## Nb3S4 (space group P6_3/m), Pt_Nb, 1 in 12
r2SCAN results
substitution energy E_sub: 2.97 eV

## RuBiO4 (space group P2_1/c)
r2SCAN results
theoretical band-gap energy: 0.00 eV

## Ni3Fe3Cu2 (space group Cmmm)
WC results
electronic DOS in a window of about ±0.4 eV centered on the Fermi energy: 0.825 states/eV per atom
spin polarisation near the Fermi level: -56.21 %
maximum local spin moment: 2.751 Bohr magnetons

## Cd2In2O5 (space group R3m), neutral V_In (5-fold site), 36-atom cell
r2SCAN results
mean radial shift ⟨Δr⟩ of the defect's first neighbours (negative if inward): 0.333 angstrom
displacement d_max of the most displaced host atom: 1.244 angstrom

## Pb3CdTe4 (space group R-3m)
HSE06 results
theoretical lowest direct bandgap: 1.195 eV

## BiSb2GaTe6 (space group Cm), nanosheet, 2 layers
HSE03 results
ionization potential (IP): 5.01 eV

## Ni2Sn3 (space group P6_3/mmc), neutral V_Sn (10-fold site), 30-atom cell, Sn-rich
r2SCAN+SOC results
formation enthalpy: 1.45 eV

## CaRh2GaSi (space group P4/nmm), (100) surface, 6.2 Å film
PBEsol results
electronic DOS in a window of about ±0.2 eV centered on the Fermi energy: 0.441 states/eV per atom

## Ti3InAl2 (space group P4/mmm), Nb_Ti (next to 8 Al and 4 Ti), 1 in 12
PET-OMAD-S (machine-learned potential) results
substitution energy E_sub: 0.19 eV

## La4In3GaO12 (space group P-1)
HSE06 results
mass per unit volume: 7.140 g/cm3
mean nearest-neighbour distance: 2.145 angstrom
unit-cell parameter a: 5.658 angstrom
b-axis lattice constant: 5.857 angstrom
lattice constant c: 8.152 angstrom
mean bond length at the In site for 6-fold coordination: 2.163 angstrom

## Ca3Pd2Au, thin film exposing the (110) face, about 7 Å thick, with Hg for the outermost Au
TM results
electron work function: 3.18 eV

## La3YBi2Sb2 (space group Cmmm)
PET-OMat-S (machine-learned potential) results
formation energy: -1.11 eV/atom